Calculated properties

orthorhombic perovskite TiCaO3, uniaxial strain ∥ [001]: -1%
functional: WC
E_strained − E_unstrained: 0.901 meV per atom
uniaxial stress σ (positive in tension): -2.429 GPa

Al6PAs5 in Pm, monoclinic, biaxially strained by -1.5% in the (001) plane
functional: PET-OMat-S (machine-learned potential)
E_strained − E_unstrained: 5.008 meV per atom
mean in-plane normal stress in the tension-positive convention: -2.411 GPa